Calculated properties

Formula, Symmetry, Case, Functional, Remark, ω_max(Γ) [cm⁻¹]
Sn4S5Se3, Pm, -, r2SCAN+D3(BJ), without LO-TO splitting, 338
BeCu2BrCl3, Cm, -, DFT (r2SCAN), without LO-TO splitting, 531
Hf₂IClBr₄, Pm, -, rVV10, without LO-TO splitting, 276
NiCuBa₂Ge₆, Amm2, at 8 gigapascals, DFT-PBEsol, without LO-TO splitting, 258